| Crystal | Space group | Theory | Tuned short-range Hartree–Fock exchange fraction [%] | ⟨r²⟩ − ⟨r⟩² of the Wannier function used for tuning [Å²] |
|---|---|---|---|---|
| orthorhombic antimony selenide | #62 | an optimally tuned hybrid (PBE-based) | 23.3 | 3.35 |
| SrPbLa8Si6O26 | P3 | an optimally tuned hybrid (PBE-based) | 25.2 | 1.24 |
| Ag2Al2Te3Se | C2 | an optimally tuned hybrid (PBE-based) | 34.8 | 3.09 |
| wurtzite GaN | P63mc | an optimally tuned hybrid (PBE-based) | 22.1 | 1.88 |
| KAgO (potassium silver oxide) | #139 | an optimally tuned hybrid (PBE-based) | 21.0 | 1.17 |
| wolframite-type MgWO4 | P2/c | an optimally tuned hybrid (PBE-based) | 23.6 | 1.08 |
| Bi12GeO20 | #197 | an optimally tuned hybrid (PBE-based) | 21.2 | 1.56 |
| CaGa4O7 (calcium gallium oxide) | #15 | an optimally tuned hybrid (PBE-based) | 29.3 | 1.00 |